{"compound": "Hf₂GaAs₃", "space_group": "P-4m2, #115", "method": "DFT-r2SCAN", "formation energy from the elements [eV per atom]": -0.81}